DFT results

formula, symmetry, theory, vibrational frequency with the highest IR intensity [cm-1], highest infrared intensity among the vibrational modes [km/mol], total infrared intensity [km/mol], maximum polar-mode LO frequency ωLO [cm-1]
Y2MgSnO6, R3, r2SCAN, 386, 2439, 7632, 669
Cs1 O6 Te2, R-3m, r2SCAN, 351, 1997, 9743, 736
Al1 Cu1 P2 Se6, R3, r2SCAN+rVV10 and r2SCAN, 250, 1228, 2120, 486
B2 H10 Li1 N2 Na1, P-1, r2SCAN, 2260, 928, 5599, 3532